Calculated properties

formula; symmetry; system; method; remark; work function [eV]
Au1 Ba3; -; (11-20)-cut slab, ca. 14 Å thick, outermost gold exchanged for copper; HSE06; -; 2.37
Lu1 Pd2 Si1; Pnma, no. 62; (100) surface, t_film = 7.1 Å; HSE06; -; 4.49
Fe3 Sn1; Pm-3m, no. 221; (111) surface, t_film = 4.3 Å; TM; -; 4.52
Ba1 Ga1 Pd1; -; (110)-cut slab, roughly 10 angstroms thick, using the ordered phase's crystallographic axes; BEEF-vdW; -; 2.63
Hf1 Mg1 Zn1; -; (100)-cut slab, with a thickness of about 8 Å; HSE06; doubtful: this k-mesh is coarse for a metal; 3.50
Ir2 Si1 Sr2; C2/c, no. 15; (100) surface, t_film = 9.6 Å; PBEsol; -; 2.87
Ti3Ru; Fm-3m; (110) surface, 11.0 Å film; PBEsol; -; 4.26
Ge2 Sb3 Sc1 Te8; Cm, no. 8; atomically thin sheet, 2 monolayers; rVV10; doubtful; 4.66
Co1 Ge2 Hf2; P4/mbm, no. 127; (100) surface, t_film = 6.2 Å; HSE06; -; 4.02
La1 Mg1 Pd2 Zn1; I-4m2, no. 119; (100) surface, t_film = 6.0 Å; PBEsol; -; 3.73
N2 Ta1 Y1; R-3m, no. 166; (10-10) surface, t_film = 5.6 Å; r2SCAN+SOC; -; 3.56
As4 La5 P1; Immm, no. 71; (100) surface, t_film = 6.5 Å; HSE03+SOC; doubtful: this k-mesh is coarse for a metal; 3.36
Br1 Co1 Te1; Pmmn, no. 59; atomically thin sheet, 2 monolayers; r²SCAN; -; 5.99
Ag1 Cu1 La2; -; (110)-cut slab, ca. 8 Å thick, outermost silver exchanged for gold; optB88-vdW; -; 2.43
Ge1 Rh1 Y1; Pnma, no. 62; (110) surface, t_film = 5.4 Å; r²SCAN; -; 3.51
Au2 Si1 Te4; I-42m, no. 121; (101) surface, t_film = 15.6 Å; vdW-DF3-opt2; -; 5.13
Ge2 Pd1 Ti2; P4/mbm, no. 127; (100) surface, t_film = 9.6 Å; r²SCAN; -; 3.73
Ca1 Ge1 Pt1; P21/c, no. 14; (001) surface, t_film = 13.9 Å; PBEsol; -; 3.89
P1 Pd1 Ti1; -; (001)-cut slab, approximately 11 Å thick, indexed in the ordered unit cell, with V on the outermost Ti sites; WC; -; 4.18
Ca2RuZn6; P-3m1; (0001) surface, 17.4 Å film; r²SCAN; -; 3.78
Co2 Ga3 La3; C2/m, no. 12; (010) surface, t_film = 10.9 Å; rMS-RPBEl; -; 3.12
Po1 Zr1; P63/mmc, no. 194; (10-10) surface, t_film = 6.5 Å; BEEF-vdW; doubtful; 3.79
Cu1 Ni3; P4/mmm, no. 123; (110) surface, t_film = 8.7 Å; PBEsol; -; 5.01
Sc6ZnSe5; C2/m; (010) surface, 5.7 Å film; HSE06; -; 3.00